First-principles data

## NbAlCo4 (F-43m), 1 + 1 superlattice
PET-OMat-S (machine-learned potential) results
formation energy: -0.24 eV/atom

## LaAuAlGa2 (Imm2)
r2SCAN+SOC results
remark: doubtful: it includes the strain energy of another functional's geometry
formation energy: -0.77 eV/atom

## ordered Sr0.5Ca0.5MgCu2 (P4/mmm), (1+1) SL
DFT-r2SCAN results
formation energy: 0.02 eV/atom

## CClLaN2 (P21/m)
DFT-PBEsol results
formation energy: -1.34 eV/atom

## La2N4VW (P4/mmm), (1+1) SL
r2SCAN+rVV10 results
remark: doubtful: it includes the strain energy of another functional's geometry
formation energy: -1.37 eV/atom

## CCdHfZr (Amm2), (1+1) SL
DFT-r2SCAN results
formation energy: -0.70 eV/atom

## Ag6HgInMg4 (P2/m), (1+1) SL
r2SCAN+SOC results
remark: doubtful: it includes the strain energy of another functional's geometry
formation energy: -0.17 eV/atom

## CuLiP2Sr2 (Pmm2), (1+1) SL
DFT-PBEsol results
formation energy: -0.87 eV/atom

## CoCuTiW (Pm)
DFT-PBEsol results
formation energy: 0.00 eV/atom

## BeCdMgSSe2 (Pmn21), (2+2) SL
DFT-PBEsol results
formation energy: -0.84 eV/atom

## GeHgS (Pmmn)
PET-OMAD-S+D3(BJ) (machine-learned potential) results
formation energy: -0.23 eV/atom

## AsTe (Fm-3m)
DFT-PBEsol results
formation energy: 0.07 eV/atom

## YCu2Ni2In (Imm2), 1 + 1 superlattice
MS-B86bl results
remark: doubtful: it includes the strain energy of another functional's geometry
formation energy: -0.32 eV/atom

## PSnTi2 (P63/mmc)
DFT-r2SCAN results
formation energy: -0.86 eV/atom

## ZrNb2Cd (P42/mmc)
r2SCAN+D3(BJ)-ATM results
formation energy: 0.11 eV/atom

## Cr2Ru5Rh5 (Pmmm), 1 + 1 superlattice
LAK results
remark: doubtful: it includes the strain energy of another functional's geometry
formation energy: 0.19 eV/atom